compound; symmetry; system; theory; remark; result
one Sb atom on a free-standing h-BN sheet, one layer thick, with a 21.8° grain boundary built from 5-7 dislocation cores with N-N bonds; -; adatom arriving from the upper side, at its relaxed position; r²SCAN+rVV10; -; "Bader partial charge of antimony 1.13 e; Hirshfeld moment on Sb 0.80 μB; total spin magnetic moment 1 μB; shortest Sb–N interatomic distance 2.02 angstrom"
the reaction SiH3SiHSiH3* → SiH3SiH* + SiH3* on Co/Si-terminated CoSi(100); -; -; r²SCAN+rVV10//rev-vdW-DF2; "the same calculation in rev-vdW-DF2 missed its lab check; the slab's lower magnetic state isn't used"; transition-state energy relative to the adsorbed reactant 1.00 eV
a-InGaZnO4 model prepared by cooling at 270 K/ps; -; "In atom (neighbours O at 2.11, 2.13, 2.16, 2.17, 2.30 and 2.35 Å; nearest metal Zn at 3.06 Å; 4.73 Å from the defect) at an O vacancy holding one H (charge 0; as H on metal; the missing O was bonded to 2 In and 1 Ga; nearest metals Ga at 1.7 Å, In at 2.3 Å, In at 3.3 Å, Ga at 3.5 Å and Zn at 3.7 Å)"; r2SCAN meta-GGA; "a learned potential made the glass; this form is never the stable one in HSE06"; "local s spin magnetization inside the PAW sphere 0.002 electrons; p-projected spin density integrated over the atomic PAW sphere 0.001 electrons; nd↑ − nd↓ in the atom's PAW sphere 0.001 electrons"
gas-phase ligand exchange between NbCl5 and SiH(CH3)3 to form NbHCl4 and SiCl(CH3)3; -; -; ωB97X-D3(BJ); -; "ΔS of reaction at 1 bar and 298 K 13.0 J/(mol K); zero-point energy correction to the reaction enthalpy 0.1 kJ/mol"
the reaction CH3CNC* → CH2CNC* + H* on Rh(111); -; -; RPBE//rev-vdW-DF2; not checked against measurements; surface reaction energy ΔE, each adsorbate in its own cell 0.30 eV
Mo; Im-3m; suspended (111)-oriented film, 1.37 nm in thickness,, thickness of 15 atomic planes; r2SCAN meta-GGA; -; "separation of atomic planes 1 and 2 from the top after relaxation 0.722 angstrom; separation of atomic planes 2 and 3 from the top after relaxation 0.723 angstrom; separation of atomic planes 3 and 4 from the top after relaxation 1.015 angstrom"
TiSi2; Fddd; interstitial silver (Ag_{i}) diffusion, a is the shortest and c the longest lattice vector; r2SCAN meta-GGA; not checked against measurements; "Em along [110] 0.57 eV; migration barrier in all three dimensions 0.70 eV; solution energy at the highest saddle point, relative to bulk Ag 4.79 eV"
Ru(cyclo[C(C(CH3)2)CHCHC(CH3)CHCH])(tmm) adsorbed on Ru(0001); -; tmm: trimethylenemethane; optB88-vdW//rev-vdW-DF2; the same calculation in rev-vdW-DF2 missed its lab check; E_f [reference phases: Ru(s), CH4(g), H2(g)] 10.24 eV